We ran ωB97M-V//ωB97X-D3(BJ) on the homogeneous gas reaction Al(C2H5)3 + OH → Al(C2H4)(C2H5)2 + H2O (abstraction route) (remark: this method missed its lab check on activation energies; the saddle lies below the separated products) and found that its activation enthalpy at 298 K (from separated reactants, doublet path) is -166.5 kJ/mol.
We ran hybrid DFT (HSE06) on interstitial O in amorphous In-Ga oxide (In:Ga = 1:2) (at a site where it rests at charge 0 as a peroxide ion, with O bonded to Ga at 1.97 Å, Ga at 1.99 Å, and O bonded to Ga at 2.13 Å, In at 2.23 Å) (remark: a learned potential made the glass; not checked against measurements, and a related check on crystals missed; one site in one model) and found that its transition level above valence band (0/-2) is 1.96 eV.
We ran ωB97M-V//ωB97X-D3(BJ) on gaseous SiH(NEt2)2 (name: bis(diethylamido)hydridosilicon) (remark: not checked against measurements) and found that its vertical ionization energy is 6.44 eV, its adiabatic ionization energy is 5.10 eV, its vertical electron affinity is 0.32 eV, its adiabatic electron affinity is 1.18 eV and its anion vertical detachment energy is 1.98 eV.
We ran B2GP-PLYP-D3(BJ)//ωB97X-D3(BJ) on the gas-phase dissociative electron attachment e⁻ + Al(iBu)Cl2 → AlCl2 + iBu⁻ (remark: not checked against measurements) and found that its thermochemical threshold energy at 0 K is 3.37 eV.
When the gas-phase dissociative electron attachment e⁻ + SiCl2(OMe2) → SiCl(OMe2)⁻ (as loosely held pieces) + Cl is calculated with B2GP-PLYP-D3(BJ)//ωB97X-D3(BJ) (remark: not checked against measurements), the thermochemical threshold energy at 0 K is 3.67 eV.
When the gas-phase reaction Al(CH3CH(CH3)O)(CH3)2 + cyclo[OSiH2OSiH2OSiH2OSiH2] → Al(OSiH2OSiH2OSiH2OSiH2CH3)(CH3CH(CH3)O)(CH3) (second reactant: a molecular model of a siloxane ring of four Si; surface modeled: silica) is calculated with PBE0-D3(BJ)//ωB97X-D3(BJ) (remark: not checked against measurements), the activation enthalpy at 298 K (from separated reactants, singlet path) is 12.9 kJ/mol.
When the (O_S–P_S) defect complex in 2H-MoS2 (P63/mmc) (2H polytype, at the measured lattice, charge -1, atom: O with 3 Mo at 2.06 Å, part of the defect) is calculated with DFT (r2SCAN), the Bader charge of O (ground state) is -1.04 e.
When aqueous-phase C3H6O3 (singlet, protonated at alcohol O and carboxyl O; ligand, in any protonation state: L-lactate) is calculated with ωB97M-V/SMD//B3LYP-D4 with no outer waters, the intrinsic atomic orbital charge on the most negative donor atom is -0.63 e and the intrinsic atomic orbital charge on the most positive H is 0.423 e.